Task: estimate the r2SCAN meta-GGA result for tetragonal ordered Si$_{0.5}$Ge$_{0.5}$S$_{2}$ (space group I$\bar{4}$, no. 82) (-3% biaxial strain in (100), no Poisson relaxation).
Answer: strain energy E$_{s}$ 11.75 meV/atom and ⟨σ$_{∥}$⟩ (tension positive) -2.771 GPa

Q: What does MACE-MPA-0 (machine-learned potential) give for MnPd5 (space group Amm2) (+1.5% uniaxial strain along [100])?
A: The strain energy E$_{s}$ is 2.103 meV/atom and the applied uniaxial stress (σ > 0 for tension) is 2.891 GPa.

Q: What does Stillinger-Weber (force field) give for beta-HgS (+1.5% biaxial strain in (001), no Poisson relaxation)?
A: The strain energy E$_{s}$ is 5.139 meV/atom and the ⟨σ$_{∥}$⟩ (tension positive) is 2.126 GPa.

Task: estimate the PET-OMAD-S+D3(BJ) (machine-learned potential) result for δ-GaSe ([11$\bar{2}$0], [0001] shear strain component = +3.6%).
Answer: strain energy E$_{s}$ 1.176 meV/atom and shear stress τ 0.442 GPa

Q: What does PET-OMat-S (machine-learned potential) give for V2InO6 (space group C2/m) (+1.5% biaxial strain in the (001) plane)?
A: The strain energy E$_{s}$ is 4.475 meV/atom and the ⟨σ$_{∥}$⟩ (tension positive) is 3.975 GPa.

Q: What does r2SCAN meta-GGA give for cubic TiS2 (space group Fd-3m) (-1.6% uniaxial strain along [001])?
A: The strain energy E$_{s}$ is 1.124 meV/atom and the applied uniaxial stress (σ > 0 for tension) is -1.006 GPa.

Q: What does PET-OMat-S (machine-learned potential) give for rutile VO2 (space group P42/mnm) (+3.38% shear strain between [110] and [001]) (remark: doubtful: it relaxed to a cell whose proportions differ from the given one's by over 8%)?
A: The strain energy E$_{s}$ is 4.159 meV/atom and the shear stress τ is 3.896 GPa.

Task: estimate the HSE06 hybrid DFT result for tetragonal PtMn (space group P4/mmm, no. 123) (+2.25% strain applied along the [100] axis).
Answer: strain energy E$_{s}$ 3.564 meV/atom and applied uniaxial stress (σ > 0 for tension) 3.236 GPa